amorphous In-Ga oxide (In:Ga = 1:5), Ga atom (bonded to 5 O; 3.81 Å from the defect) at an O vacancy (charge +2; the missing O was bonded to 3 Ga; nearest metals Ga at 1.8 Å, Ga at 2.3 Å, Ga at 2.4 Å, Ga at 2.5 Å and In at 3.5 Å) by r²SCAN (remark: not checked against measurements; a learned potential made the glass; without the cell's charged background, about 0.2 eV higher per unit of positive charge; with the core hole its sign may differ) -> initial-state Ga 1s core-level shift (CLS) from the mean Ga binding energy in the defect-free film 0.22 eV, initial-state gallium 1s core-electron binding energy minus that of the same atom without the defect 0.20 eV
otherwise H-terminated Si(001)-(2×1), reaction GeCl3* + H* → GeCl2* + HCl(g) (elimination from an adsorbed fragment; the group's Cl leaves with the other site's H) at the two atoms of one dimer (Si-GeCl3 and Si-H), in-plane supercell area of 2.36 nm² by r2SCAN+rVV10 (remark: not checked against measurements; the saddle may be that of another motion) -> reaction barrier 2.84 eV
molybdenite (MoS₂) (P6₃/mmc), (Hᵢ + F(S)) complex, 2H polytype, at the measured lattice, charge -1, Cs symmetry, atom: the defect's F, with 1 H and 1 Mo as neighbours by r²SCAN -> ∠H–F–Mo 91 degrees
sulfur adatom on free-standing single-layer 1T-ZrS₂ by HSE06 (remark: a charge is only barely stable; such values missed their lab check) -> E(0/2-) - E_VBM 1.95 eV, E_CBM - E(0/2-) 0.11 eV, vacuum-referenced (0/-2) charge transition level -5.16 eV
monoclinic HfO₂, (Sn(Hf) + Mg(Hf)) complex, charge -1, spin 1/2, about C1 symmetry, nucleus: O with 2 Hf at 1.98 to 2.01 Å and 1 Mg at 2.13 Å, 2.73 Å from the atom with the most spin by DD-PBE0 on HSE06 geometries (remark: this charge is never the stable one) -> isotropic ¹⁷O HFCC -4.95 MHz, ¹⁷O dipolar hyperfine coupling T (A∥ = a_iso + 2T) -6.21 MHz, eQV_zz/h at the ¹⁷O nucleus 1.25 MHz, ∫(ρ↑ − ρ↓) dV over the atom's Voronoi cell 0.034 electrons
α-quartz SiO2(10-10) with 7.6 vicinal silanols per nm², after adsorbing 1.5 HCl per nm², surface area of 1.31 nm² per cell by r2SCAN+rVV10 -> mean Bader charge per added hydrogen atom bonded to 1 Cl 0.44 e, average H–Cl bond length of added H bonded to 1 Cl 1.341 Å
bare Ru(0001), band of the antisymmetric deformation of CH3 bonded to Al (2 modes per cell) at the reacting site before the step AlMe2* → AlMe* + Me* (earlier: AlMe3 monomer dissociates at its bond to Me), 1.0 nm² cell by PBEsol (remark: such values missed their lab check in r2SCAN+rVV10; one Me had left the Al atom beforehand, which the equation doesn't show; other bonds also changed, which the equation doesn't show) -> intensity-weighted band centre (harmonic) 1364 1/cm
wurtzite AlN (P6₃mc), (Zr(Al) + Zr(Al)) complex, charge +1, spin 1/2, about Cs symmetry, nucleus: Al with 4 N at 1.85 to 1.90 Å, 3.25 Å from the atom with the most spin by DD-PBE0 on HSE06 geometries (remark: the isotropic part lacks core polarization) -> ²⁷Al isotropic hyperfine coupling constant 10.4 MHz, b(²⁷Al) = (A_∥ − A_iso)/2 0.89 MHz
amorphous In-Ga oxide (In:Ga = 3:1), O atom (bonded to 3 In; 3.54 Å from the defect) at an O vacancy holding one H (charge +1; as H on metal; the missing O was bonded to 3 In and 1 Ga; nearest metals In at 2.1 Å, Ga at 2.2 Å, In at 2.2 Å, In at 2.5 Å and In at 3.4 Å) by HSE06 on r2SCAN geometries (remark: such values missed their lab check; a learned potential made the glass) -> ¹⁷O quadrupolar coupling constant C_Q 4.48 MHz
α-Al₂O₃(0001), hydroxylated, 15.3 bridging OH groups/nm², reaction O-SiMe3* + WF6 → O-WF5* + SiMe3F (inhibitor's displacement; following O-H* + SiMe3(NMe2) → O-SiMe3* + HNMe2; the grafted Si is bonded to one O of the surface), A = 1.37 nm² per surface cell by r2SCAN+rVV10 (remark: not checked against measurements; other bonds change too) -> energy change on going from the separated reactants to the separated products -1.06 eV
NbN (P6̄m2), Cdᵢ center by r²SCAN (remark: not checked against measurements; a structure wasn't relaxed in its final electronic state; a lower, disordered structure isn't counted; it pushes an atom of Nb off its site) -> dissolution energy of Cd, referenced to bulk Cd 13.96 eV
In-Zn-O in the amorphous phase (In:Zn at. ratio 1:1), O atom (neighbours Zn at 1.95 Å (which has 4 O), Zn at 2.00 Å (5 O), In at 2.20 Å (6 O), In at 2.35 Å (6 O)), quenched, defect-free, sample ID 6, 1 eV broadening applied, energy calibrant: measured ZnO peak by LAK with a full core hole on r2SCAN geometries (remark: such values missed their lab check; a learned potential made the glass) -> E_onset (O K-edge, σ = 0.25 Mb) 531.54 eV, absorption-weighted mean photon energy ⟨E⟩ at the O K edge from 528 to 548 eV 538.38 eV, O K-edge XAS peak position (1st of 3 peaks) 534.0 eV, energy of the 2nd of 3 peaks in the O K-edge XANES 540.2 eV, photon energy at the 3rd of 3 O K-edge absorption maxima 544.0 eV
BiSbTe3 (P2/m), Pb on Bi's site, an ordered alloy, with the pure elements as reservoirs by rev-vdW-DF2 with HSE06 band edges (remark: an unsure finite-size correction; not checked against measurements) -> ΔH_f (E_F = E_VBM + E_g/2) -0.20 eV, energetically most favorable charge state, Fermi level halfway between VBM and CBM -1 e
AuAl₂ (Fm3̄m), zirconium diffusion via vacancies, substitutional on the Al site, paired with an Al vacancy, chemical potentials limited by the elemental phases or spontaneous vacancy formation, competing compounds neglected by r²SCAN (remark: this method missed its lab check; diffusion in real samples may be far faster) -> diffusion activation energy at the equilibrium vacancy concentration under Au-rich conditions 1.97 eV, diffusion activation energy at the equilibrium vacancy concentration under Al-rich conditions 2.70 eV
clean Pd(111), C atom (in C5MoO5; bonded to O and Mo) of reacted Mo(CO)6 (split into C5MoO5 (on Pd) and CO (on Pd)), adsorbate coverage of 0.95 per nm² by PBEsol ΔSCF on r2SCAN+rVV10 geometries (remark: its lab check passed, but had no case like this; other products may be lower; a charge-transfer final state, so the main line may lie higher) -> binding energy of the C 1s photoemission line (zero at the Fermi level, calibrated using one measured line) 285.60 eV
a single B adatom on Rh(100) by transition-state theory on PBEsol with r2SCAN+rVV10's prefactor (remark: the same calculation in r2SCAN+rVV10 missed its lab check on barriers; the saddle lies beneath the surface) -> Γ_hop per path in the easiest direction at 25 °C 9.3e-11 s⁻¹, Γ_hop per path in the easiest direction at 100 °C 4.4e-06 s⁻¹, Γ_hop per path in the easiest direction at 250 °C 0.97 s⁻¹, Γ_hop per path in the easiest direction at 400 °C 890 s⁻¹
beta-Si₃N₄, Rh(Si) center, charge -2, spin 3/2, about Cs symmetry, nucleus: N with 3 Si at 1.74 to 1.76 Å, 2.95 Å from the atom with the most spin by DD-PBE0 on HSE06 geometries -> isotropic hyperfine parameter A_iso of ¹⁴N 3.52 MHz, dipolar hyperfine coupling T of ¹⁴N (A∥ = A_iso + 2T) 0.79 MHz, e²Qq/h (¹⁴N) -2.30 MHz, ∫(ρ↑ − ρ↓) dV over the atom's Voronoi cell 0.044 electrons
wurtzite-structured ZnO(0001) thin film with hafnium (0001) top and bottom electrodes shorted together, 8 cation monolayers, hcp Hf strained to match the film in-plane, single-domain by PBEsol with a finer k-mesh on r2SCAN+rVV10 geometries (remark: the same calculation in HSE06 missed its lab check; an interface reacted; sensitive to the k-mesh; a band edge is near the Fermi level in r2SCAN+rVV10, so carriers may spill into the film) -> electron injection barrier at the electrode from which the polarization points away -0.57 eV, conduction-band offset from the electrode Fermi level (P toward the interface) -0.29 eV, hole Schottky barrier height with polarization pointing away from the interface 1.28 eV, Φ_p (P pointing toward the interface) 0.99 eV
polar orthorhombic (Pca21) HfO2 with Ti on 12.5% of the cation sites, (001) film at +2% biaxial strain, one quasi-random Hf28Ti4O64 cell, uniform polarization reversal with oxygen crossing the cation planes, through Pbcm by r2SCAN+rVV10 -> volume per cation site at the transition state 32.50 Å³, calculated energy band gap (at the transition state) 3.10 eV
gas-phase dissociation LaCp2(SiH3) → LaCp2 + SiH3 by B2GP-PLYP-D3(BJ)//ωB97X-D3(BJ) (remark: not checked against measurements) -> BDE at 0 K 2.64 eV
BN (F4̄3m), (S(N) + C(N)) complex, charge +1, spin 1/2, about Cs symmetry, nucleus: S with 4 B at 1.79 to 1.81 Å, part of the defect, 2.5 Å from the atom with the most spin by DD-PBE0 on HSE06 geometries -> quadrupole coupling constant (QCC) eQV_zz/h for sulfur-33 -6.74 MHz, ∫(ρ↑ − ρ↓) dV over the atom's Voronoi cell 0.088 electrons
gaseous YCl2(NHtBu)⁺, doublet, rearranged, cation of: (tert-butylamido)dichloroyttrium by ωB97X-D3(BJ) -> energy of zero-point vibrations 3.796 eV
a-InGaZnO (In:Ga:Zn = 3:1:2), O atom (of a hydroxyl; neighbours In at 2.21 Å (which has 5 O), In at 2.26 Å (6 O), In at 2.37 Å (6 O); H at 0.966 Å; 0.97 Å from the defect) at interstitial H (charge +1; as a hydroxyl; nearest metals Ga at 2.7 Å, In at 2.8 Å, In at 2.8 Å, In at 2.8 Å and Zn at 2.9 Å) by r2SCAN with a full core hole (remark: such values missed their lab check; a learned potential made the glass; includes a lasting rearrangement of the glass) -> shift in the O K-edge absorption threshold with respect to the same atom without the defect 1.07 eV, defect-induced shift of the same atom's O K-edge absorption centroid 1.02 eV
pristine (1̄11) facet of m-ZrO₂, surface O atom (bonded to 2 Zr, and to O of the adsorbate; 0.1 Å above the adsorbate-free surface's top heavy atom) beside intact adsorbed O3, adsorbate coverage of 0.75 per nm² by r2SCAN ΔSCF on r2SCAN+rVV10 geometries (remark: its lab check passed, but had no case like this) -> initial-state contribution to the substrate-referenced oxygen 1s binding-energy shift 1.82 eV
4H-SiC(112̄0) with hydrogen surface termination, reaction AlCH3(g) + H* → AlH(CH3)* (insertion in a surface bond) at a surface Si atom, in-plane supercell area of 1.07 nm² by transition-state theory on r2SCAN+rVV10 (remark: not checked against measurements) -> log10 of the gas-surface reaction rate per available site (s⁻¹) at a reactant partial pressure of 1 Torr and 1100 °C 0.7, log10 of the gas-surface reaction rate per available site (s⁻¹) at a reactant partial pressure of 1 Torr and 1350 °C 1.1, log10 of the gas-surface reaction rate per available site (s⁻¹) at a reactant partial pressure of 1 Torr and 1600 °C 1.5, base-10 logarithm of the forward reaction rate constant (s⁻¹) from the adsorbed complex at 1100 °C 8.3
diamond(100)-(2×1), with one H on each dimer atom, after replacing 1.0 H per nm² by F, reaction H(surface) + 1/2 F2(g) → F(surface) + 1/2 H2(g), surface area of 1.01 nm² per cell by RPBE//r2SCAN+rVV10 (remark: r2SCAN+rVV10 missed its lab check on metals) -> integral reaction energy at this coverage, averaged from zero coverage -1.87 eV
gaseous TaF4(NiPr2)⁻, doublet, anion of: (diisopropylamido)tetrafluorotantalum by ωB97X-D3(BJ) -> maximum F-Ta-N angle 110 degrees
reaction MoCp2Cl2(g) + SiH4(g) → Mo(s) + 2 CpH(g) + SiCl2(g) + H2(g) by optB88-vdW//rev-vdW-DF2 (remark: this method missed its lab check, putting depositions too far uphill) -> reaction energy (electronic) 1.08 eV, Gibbs free energy of reaction at 200 °C and 1 bar partial pressure of each gas -0.58 eV, Gibbs free energy of reaction at 300 °C and 1 bar partial pressure of each gas -0.91 eV, Gibbs free energy of reaction at 400 °C and 1 bar partial pressure of each gas -1.24 eV
Ge(111) with a full layer of F, one on each top Ge atom, etch step (*Ge)3GeF + H2O(g) → (*Ge)2GeF(OH) + *GeH (H2O breaking the Ge-Ge back bond), surface area of 1.25 nm² per cell by transition-state theory on RPBE//r2SCAN+rVV10 (remark: r2SCAN+rVV10 missed its lab check on barriers) -> base-10 logarithm of the forward rate per unoccupied site in s⁻¹, from the gas at 1 Torr, 25 °C -29.7, base-10 logarithm of the forward rate per unoccupied site in s⁻¹, from the gas at 1 Torr, 250 °C -16.1, base-10 logarithm of the forward rate per unoccupied site in s⁻¹, from the gas at 1 Torr, 600 °C -8.7
ordered ZnSe₀.₂₅S₀.₇₅ (P4̄3m), B(Se) center, atomically ordered alloy by HSE06 (remark: a charge may not be stable; a further charge may be stable) -> most positive stable charge 5 e
In-Zn-O in the amorphous phase (In:Zn at. ratio 5:1), O atom (bonded to 2 In and 1 Zn; to 3 In and 1 Zn without the defect; 2.45 Å from the defect) at interstitial H (charge +1; as a hydroxyl; nearest metals In at 2.7 Å, Zn at 2.7 Å, In at 2.8 Å, In at 2.9 Å and In at 3.2 Å) by r²SCAN (remark: not checked against measurements; a learned potential made the glass; includes a lasting rearrangement of the glass; without the cell's charged background, about 0.2 eV higher per unit of positive charge; with the core hole its sign may differ) -> initial-state O 1s core-level shift (CLS) from the mean O binding energy in the defect-free film 0.24 eV, initial-state oxygen 1s core-electron binding energy minus that of the same atom without the defect -0.20 eV
Ga-site Sn with added F close to the a-HfO₂/a-InGaZnO₄ interface, 1.1 angstroms inside the InGaZnO₄ (amorphous) from interface 1 by r²SCAN (remark: one site in one model; shallow levels aren't counted; the passivant doesn't stay bonded at the defect; includes a wider rearrangement of the stack) -> equilibrium charge state for E_F = E_VBM of a-InGaZnO₄ 2 e, stable charge state at the CBM of amorphous InGaZnO₄ 0.00 e